DFT results

- Si(100)-(2×1), with one H on each dimer atom, etch step H2O2(g) → H2O (near the surface, with no covalent bond to it) + O (on its neighbour Si and the site's own Si), with the surface's Si-Si (the named bond) parted (the first reaction of H2O2 near the Si-Si back bond of (*Si)2(*SiH)SiF), 1.18 nm² cell: rev-vdW-DF2//r²SCAN+rVV10 (remark: not checked against measurements) initial-state adsorption energy E_ads (negative values indicate binding) -0.35 eV, reaction energy referenced to the separated reactants -4.98 eV
- hydroxylated α-cristobalite SiO2(101) with 4.9 single silanols per nm², reaction O-Hf(OMe)3* + H2S → O-Hf(OMe)2(SH)* + MeOH (co-reactant's ligand exchange; following O-H* + Hf(OMe)4 → O-Hf(OMe)3* + MeOH; the grafted Hf is bonded to one O and one OH of the surface), lateral cell area of 1.63 nm²: rev-vdW-DF2//r²SCAN+rVV10 (remark: not checked against measurements) binding energy before reaction (negative if bound) -0.39 eV, net reaction energy including product desorption, from separated reactants to separated products 0.31 eV, energy of the adsorbed products relative to the separated reactants, before desorption -0.48 eV, desorption energy E_des (gaseous product) 0.79 eV